DFT results

We ran WC on an orthorhombic SnAg₃(100) slab (7.2 Å thick layer) and found that its average DOS within approximately ±0.2 eV of the Fermi level is 0.293 states/eV per atom.
We ran PBE on the (100) facet of Ta-W-Mo compound TaWMo (Fmm2) (8.0 Å thick layer) and found that its average DOS within approximately ±0.2 eV of the Fermi level is 1.016 states/eV per atom.
We ran PBE on a rhombohedral Bi(0001) slab (R-3m) (7.7 Å thick layer) and found that its average DOS within approximately ±0.2 eV of the Fermi level is 0.125 states/eV per atom.
When the (110) facet of hafnium niobium carbide (HfNbC₂) (P4/mmm) (4.5 Å thick layer) is calculated with PBEsol, the average DOS within approximately ±0.2 eV of the Fermi level is 0.320 states/eV per atom.
We ran PBE on the (111) surface of L12 Ni3Pd (Pm-3m) (4.2 Å film) and found that its average DOS within approximately ±0.2 eV of the Fermi level is 1.885 states/eV per atom, its spin polarisation in the vicinity of the Fermi level is -81.37 % and its max. atomic spin moment m_s is 0.812 Bohr magnetons.
When a CrB-type ZrSi(110) slab (14.0 Å thick layer) is calculated with PBEsol, the average DOS within approximately ±0.2 eV of the Fermi level is 0.629 states/eV per atom.
We ran PBEsol on the (110) facet of Pt-Pd-Zn compound PtPdZn₂ (Pmmm) (4.4 Å thick layer) and found that its average DOS within approximately ±0.2 eV of the Fermi level is 0.280 states/eV per atom.
When CsCl-type RhIn (Pm-3m) is calculated with SCAN, the average DOS within approximately ±0.2 eV of the Fermi level is 0.512 states/eV per atom and the Fermi velocity averaged over the Fermi surface is 3.968 10⁵ m/s.
We ran PBEsol on the Pt-Al compound Pt₂Al₃ (P-3m1) and found that its average DOS within approximately ±0.2 eV of the Fermi level is 0.177 states/eV per atom.
When an ordered W₀.₅Mo₀.₅N(11-20) slab (P3m1) (8.7 Å thick layer) is calculated with PBE, the average DOS within approximately ±0.2 eV of the Fermi level is 0.553 states/eV per atom.
When MgBC (P-6m2) is calculated with PW91, the average DOS within approximately ±0.2 eV of the Fermi level is 0.163 states/eV per atom and the Fermi velocity averaged over the Fermi surface is 11.74 10⁵ m/s.
When a MoSi2-type CuHf₂(100) slab (I4/mmm) (6.3 Å thick layer) is calculated with PBE, the average DOS within approximately ±0.2 eV of the Fermi level is 1.104 states/eV per atom.
We ran PBEsol+SOC on the (11-20) surface of PtAg (P-6m2) (4.2 Å film) and found that its average DOS within approximately ±0.2 eV of the Fermi level is 0.895 states/eV per atom.
We ran PBE on the (10-11) facet of Cd-Al compound CdAl₄ (R-3m) (7.5 Å thick layer) and found that its average DOS within approximately ±0.2 eV of the Fermi level is 0.412 states/eV per atom.
We ran PBE+rVV10L on an ordered W₀.₅Mo₀.₅(110) slab (Cmme) (9.0 Å thick layer) and found that its average DOS within approximately ±0.2 eV of the Fermi level is 0.816 states/eV per atom.
When RuCePO (P4/nmm) is calculated with PBEsol (remark: doubtful), the average DOS within approximately ±0.2 eV of the Fermi level is 1.013 states/eV per atom.